First-principles data

compound; symmetry; case; method; remark; result
V_Al near the Al0.5Ga0.5N/GaN(0001) interface, with the Al0.5Ga0.5N pseudomorphic; -; 1.0 Å into the Al0.5Ga0.5N from interface 2, the N face, (000-1), of GaN against Al0.5Ga0.5N, at a site bonded to 4 N; hybrid DFT (HSE06); "one site in one model; this method missed its lab check"; "thermodynamic charge transition level ε(-1/-2) referenced to the Al0.5Ga0.5N valence band maximum 2.09 eV; E_CBM(Al0.5Ga0.5N) − ε(-1/-2) 2.05 eV; thermodynamic charge transition level ε(-2/-3) referenced to the GaN valence band maximum 2.09 eV; E_CBM(GaN) − ε(-2/-3) 1.12 eV; thermodynamic charge transition level ε(-2/-3) referenced to the Al0.5Ga0.5N valence band maximum 2.45 eV; E_CBM(Al0.5Ga0.5N) − ε(-2/-3) 1.70 eV"
Mo (molybdenum); Im-3m, No. 229; randomly distributed substitutional Ru on Mo sites, 3.0 per 100 lattice sites, atoms at rest, averaged over directions; LDA + Kubo-Greenwood on PBEsol geometries; -; "ρ_res 7.4 μΩ·cm; specific residual resistivity of the defects ρ_0/c 2.5 μΩ cm per % of sites"
an adlayer of TiCp on Si/Ti-terminated C54-TiSi2(131) (axes a < b < c); -; 1.84 nm² cell; r²SCAN+rVV10//rev-vdW-DF2; not checked against measurements; "ΔE_f per adsorbate at 0.5 nm^-2 vs. Ti(s), CH4(g), H2(g), mean 3.89 eV; ΔE_f per adsorbate at 1.1 nm^-2 vs. Ti(s), CH4(g), H2(g), mean 3.90 eV; ΔE_f per adsorbate at 1.6 nm^-2 vs. Ti(s), CH4(g), H2(g), mean 3.89 eV; ΔE_f per adsorbate at 2.2 nm^-2 vs. Ti(s), CH4(g), H2(g), mean 3.89 eV"
ZnS; F-43m; Cl on S's site at the perfect screw dislocation, Burgers vector 1/2⟨110⟩, line along ⟨110⟩, core structure: shuffle set, in the middle of a six-membered ring, one defect per 15.2 Å of line; HSE06 on r²SCAN geometries; "the same calculation in r2SCAN missed its lab check in Si; the core shifts or is rebuilt, so it depends on the defects' spacing"; defect–dislocation binding energy for q = +1, positive for attraction 0.44 eV
clean GaN(10-10) surface; -; ordered monolayer of the carboxylic acid C12H25NO2 (R-COOH → RCOO* + H*, R = 11-aminoundecyl, H* on a surface anion), 3.04 molecules per nm², 1 per cell; r²SCAN+rVV10 on rev-vdW-DF2 geometries; "this kind of calculation missed its lab check; such changes were mostly too negative"; surface-dipole contribution to the work function change on coating (vacuum-level step, no band bending) -1.44 eV
alpha-aluminum(III) oxide; -; nearest-neighbor V_O–N_O pair, net spin 1 μB at charge 0 and 0 μB at charge -1; DFT (r2SCAN); -; "generalised configuration coordinate offset ΔQ between the 0 and -1 charge states 1.98 amu^½ Å; maximum displacement of any atom between the q = 0 and q = -1 geometries 0.24 Å"
initially bare β-Si3N4(10-10), then modified (2 N replaced by 3 O: 0.8 per nm²); -; recoil ejection of SiO from the surface, kick along the outward normal to the group SiO as a whole with ligands that it shared with its neighbours, which has 3 Si-N and 1 O-Si bonds to the surface and whose Si lies 1.21 Å below the highest atom, 1.32 nm² cell at 0 K; DFT (r2SCAN); -; average net atomic charge (Bader) per Si atom bonded to it before the recoil is applied 3.06 e
amorphous mixed oxide of indium, gallium and zinc in the atomic proportions 2:3:1; -; "O atom (bonded to 2 In and 1 Ga; 2.90 Å from the defect) at an O vacancy holding one H (charge -1; as H on metal; the missing O was bonded to 1 In and 2 Ga; nearest metals In at 1.8 Å, Ga at 1.8 Å, Ga at 2.4 Å, Zn at 2.8 Å and In at 2.9 Å)"; DFT (r2SCAN); "not checked against measurements; a learned potential made the glass; metals trap two of the electrons, and in HSE06 such forms are almost never as stable as charge +1; without the cell's charged background, about 0.2 eV higher per unit of positive charge; with the core hole its sign may differ"; "initial-state O 1s core-level binding energy shift relative to the O average in the defect-free film -0.13 eV; initial-state ΔBE(O 1s) vs. the same atom without the defect -0.14 eV"
rock-salt MgO with 4 B for Mg and 2 Mg vacancies per 16 formula units; -; lowest arrangement found, stress-free, space group Cm; r²SCAN+rVV10; "not checked against measurements; the rock-salt cell is partly reconstructed"; calculated bandgap 5.03 eV
zircon-type hafnium(IV) silicate; -; nearest-neighbor Si_Hf–Si_Hf pair, charge -1, spin 1/2, about C1 symmetry, nucleus: Si with 4 O at 1.67 to 2.07 Å, part of the defect and with the most spin; r²SCAN on HSE06 geometries; "this charge is never the stable one; the isotropic part lacks core polarization"; "isotropic hyperfine constant a(²⁹Si) -1641 MHz; axial component b of the ²⁹Si hyperfine tensor (A∥ = a + 2b) -56.3 MHz"
In₁ on H-passivated diamond(111) (one H per top C atom); -; -; DFT (PBEsol); the same calculation in r2SCAN+rVV10 missed its lab check on metal adatoms; energy of adsorption from the free atom (negative for stable adsorption) -0.215 eV
a-In-Zn-O (cation ratio In:Zn = 1:2); -; Zn atom (bonded to 4 O at 1.89 to 2.05 Å), defect-free, quenched sample 5; DFT (r2SCAN); "such values missed their lab check; a learned potential made the glass"; "QCC C_Q for Zn-67 -21.9 MHz; quadrupole asymmetry parameter η 0.37"
outward diffusion of F at the Cu(111) surface; -; the most weakly bound atom of an adsorbed layer of 5.9 F atoms/nm² (3 per cell), with the others left on the surface, from its most stable site up to 2.15 Å deep to that on the surface; r²SCAN+rVV10 on rescaled rev-vdW-DF2 geometries; "not checked against measurements; a host atom moved far off its site; metastable, as a structure with another adatom moved lies lower; a lower route may have been missed; the saddle leads to a state with another adatom moved"; overall activation energy (no ZPE) 0.09 eV
CuAl2 (copper dialuminide); I4/mcm, No. 140; suspended (101)-oriented film, 1.12 nm in thickness,, 18 atomic layers, both faces Al-terminated and cut 0.34 Å above the next Cu layer, with 4.3 N atoms/nm² adsorbed in an ordered layer on the top face, 300 K, current along [010]; PBEsol on rescaled r²SCAN geometries; "not checked against measurements; partly reconstructed from the ideal cut; for the clean film: partly reconstructed from the ideal cut"; fraction of the adsorbate-free film's ballistic conductance along the same lattice direction 0.751
reaction Pt(CH3)2(Cp)* → Pt(CH3)(Cp)* + CH3* on Pt(111); -; -; RPBE//rev-vdW-DF2; an adsorbate's ring lies on the surface, and has nearly left its metal; E_a from the adsorbed reactant 0.82 eV
h-boron nitride; -; B_N defect, at the measured lattice, charge +1, spin 1/2, about C1 symmetry; r²SCAN on HSE06 geometries; the state is in doubt; "spin population summed over all B atoms 0.77 electrons; spin population summed over all N atoms 0.23 electrons"
non-crystalline SiO2 carrying 4.1 Si-CH3 moieties per nm²; -; etch step (*O)2Si(CH3)2 + HF(g) + NH3(g) → (*O)2SiF(CH3) + CH4(g) + NH3(g) (HF replacing CH3, with NH3 as the proton's relay), at the Si that starts bonded to O at 1.64, O at 1.65, C at 1.84 and C at 1.85 Å, whose 1.84 Å bond breaks, 1.45 nm² cell; transition-state theory on HSE06-D3(BJ)//r²SCAN+rVV10 with a CCSD(T) cluster correction; "r2SCAN+rVV10 missed its lab check on barriers; a higher saddle may lie on the way; may include the release of crowding strain; one patch of a glass that a learned potential made; one site of one small amorphous model"; "log10 of the rate constant in s⁻¹ for passage from the adsorbed state through the TS at 25 °C -17.4; log10 of the rate constant in s⁻¹ for passage from the adsorbed state through the TS at 250 °C -5.1; log10 of the rate constant in s⁻¹ for passage from the adsorbed state through the TS at 600 °C 1.5"
w-aluminium nitride; -; nearest-neighbor Zr_Al–Si_Al pair, charge 0, spin 1, about C1 symmetry, nucleus: Al with 4 N at 1.84 to 1.91 Å, 3.19 Å from the atom with the most spin; hybrid DFT (HSE06); -; "∫(ρ↑ − ρ↓) dV over the atom's Voronoi cell 0.010 electrons; PAW-sphere s spin population of the atom 0.001 electrons; spin-up minus spin-down p occupation in the atom's PAW sphere 0.002 electrons; d-orbital spin population in the atom's PAW sphere 0.001 electrons"
Ti5Si3 (pentatitanium trisilicide); P63/mcm, No. 193; vacancy-mediated migration of vanadium, on Ti's site, paired with a vacancy of Ti; PBEsol on r²SCAN geometries; "not checked against measurements; activation energies built on it missed their lab check"; "migration energy along [001] 3.08 eV; upper bound on the migration barrier for three-dimensional diffusion 3.69 eV; maximum saddle-point energy of the dopant-moving jumps, with the lowest dopant–vacancy pair as zero 2.31 eV"
reaction Rh(EtCp)(cod)* → Rh(cyclo[CH2CH2CHCHCH2CHCHCH])(EtCp)* + H* on Rh(211) precovered with 7.9 O per nm²; -; 1.78 nm² cell, cod: 1,5-cyclooctadiene; rev-vdW-DF2; the layer rearranges into a higher form than its reference, and a lower one may exist; "r(C···H) of the scissile bond in the transition structure 1.68 Å; ν_imag of the transition state (magnitude, slab frozen) 796 cm⁻¹; q_ads(TS), net Bader charge 0.50 e; ΔE_ZPE‡ for the forward reaction -0.22 eV"
hexagonal germanium(IV) oxide; -; nearest-neighbor N_O–Hf_Ge pair, in its lowest form at each charge; DFT (r2SCAN); "the supercell may bias an open shell's anisotropy; not checked against measurements"; "lowest diagonal component of the elastic dipole tensor in its principal axes, for charge state +1 and a Fermi level at the valence band edge (positive if it swells the crystal) -4.2 eV; P_2 (principal elastic dipole components ordered P_1 ≤ P_2 ≤ P_3, positive = expansive), q = +1, E_F = E_VBM 2.9 eV; largest principal elastic dipole component, q = +1, Fermi level referenced to and set at the VBM (positive sign for lattice dilation) 9.7 eV"
adsorbate-free Ag (111) facet; -; "surface Ag atom (bonded to 9 Ag, and to Ti of the adsorbate; level with the adsorbate-free surface's top heavy atom; one of 2 alike) beside the adsorbed product of the step TiCl4 → TiCl3* + Cl*, coverage 0.87 per nm²"; r²SCAN on r²SCAN+rVV10 geometries; the product may have lower forms; "Bader effective charge of silver in the ground state 0.02 e; Q_Bader of Ag (final state, incl. core-hole charge) 0.44 e; spread of the Ag 3d5/2 initial-state shifts across like atoms (highest minus lowest) 0.08 eV"
a-Ga-Zn-O (cation ratio Ga:Zn = 1:1); -; O atom (bonded to 3 Ga at 1.88 to 1.97 Å), defect-free, quenched sample 5; HSE06 on r²SCAN geometries; "such values missed their lab check; a learned potential made the glass"; ¹⁷O quadrupole coupling constant (C_Q) 6.00 MHz
amorphous In-Ga oxide (In:Ga = 1:1); -; "O atom (bonded to 2 In and 1 Ga; 3.90 Å from the defect) at an O vacancy (charge +2; the missing O was bonded to 1 In and 2 Ga; nearest metals Ga at 2.1 Å, In at 2.3 Å, Ga at 2.4 Å, Ga at 3.0 Å and In at 3.5 Å)"; DFT (r2SCAN); "such values missed their lab check; a learned potential made the glass"; "¹⁷O quadrupole coupling constant (C_Q) 5.11 MHz; quadrupole asymmetry parameter η 0.66"
an extra La atom in porous organosilicate glass (SiCOH) with two methyl groups to three Si; -; charge +1, mean over cells; HSE06 on r²SCAN geometries; "not checked against measurements; the glass is a bond-switching model; a lower path may be missing; a saddle is unconfirmed"; migration barrier over 10 Å from the lowest-energy site 3.16 eV
amorphous mixed oxide of indium, gallium and zinc in the atomic proportions 1:2:1; -; Ga atom (bonded to 4 O at 1.83 to 1.88 Å) (the higher in coupling of 2 such), defect-free, quenched sample 6; HSE06 on r²SCAN geometries; "such values missed their lab check; a learned potential made the glass"; NQCC C_Q for Ga-71 10.9 MHz
diamond-cubic germanium; Fd-3m, No. 227; nearest-neighbor F_i–B_Ge pair, at the measured lattice, charge 0, Cs symmetry, local vibrational mode: the 3rd highest of 4; DFT (r2SCAN); -; Δω_harm (¹¹B→¹⁰B at defect B) 25.8 cm⁻¹
Sb_Si substitutional defect at the (103) symmetric [010]-tilt grain boundary in C11b MoSi2; -; one solute atom per 0.99 nm²; DFT (PBEsol); not checked against measurements; segregation energy at the most stable site, relative to a substitutional site in bulk MoSi2 (negative = favorable segregation) -0.07 eV
a-In-Zn-O (cation ratio In:Zn = 5:1); -; O atom (bonded to 2 In and 2 Zn at 2.00 to 2.26 Å), defect-free, quenched sample 4; HSE06 on r²SCAN geometries; "such values missed their lab check; a learned potential made the glass"; ¹⁷O quadrupole coupling constant (C_Q) -1.78 MHz
gaseous TeMe(OtBu); -; name: (tert-butoxo)(methyl)tellurium; G0W0@ωB97X-D3(BJ)//ωB97X-D3(BJ); not checked against measurements; "vertical ionization energy from occupied level 2 (counted from the HOMO, degenerate levels as one) 9.7 eV; vertical ionization energy from occupied level 3 (counted from the HOMO, degenerate levels as one) 10.7 eV; vertical ionization energy from occupied level 4 (counted from the HOMO, degenerate levels as one) 11.5 eV; vertical ionization energy from occupied level 5 (counted from the HOMO, degenerate levels as one) 12.6 eV; vertical ionization energy from occupied level 6 (counted from the HOMO, degenerate levels as one) 13.1 eV; vertical ionization energy from occupied level 7 (counted from the HOMO, degenerate levels as one) 13.2 eV"
FE Hf0.5Zr0.5O2(001) (Pca2_1) between Si-terminated CoSi2(001) plates with no voltage across them; -; 8 cation planes thick, ordered alloy, fluorite-type CoSi2 strained to fit the film, abrupt single-domain model, polarization counted from cubic fluorite, with 1/2 O removed for each outermost cation at its top interface, at the top electrode; TASK on r²SCAN+rVV10 geometries; "the same calculation in r2SCAN+rVV10 missed its lab check; the electrode is strained by up to 5.1%; includes any change in the interface's bonding"; Δφ_Bn on switching P from pointing toward the electrode to pointing away from it 0.56 eV
4H-SiC (P63mc) with Al on 0.781% of the C sites (3.8×10²⁰ cm⁻³); -; periodic array of neutral dopants, site beside 4 Si (quasi-cubic), at the undoped r2SCAN lattice, site symmetry 3m, no spin-orbit coupling; LAK on r²SCAN geometries; "not checked against measurements; another form is close in energy, and other methods may prefer it"; calculated ΔE_g on doping (host-like band edges) 0.053 eV